1. Ti5Pt3C (titanium platinum carbide) [P63/mcm, no. 193]: DFT-r2SCAN net magnetic moment μ 0.00 μ_B/atom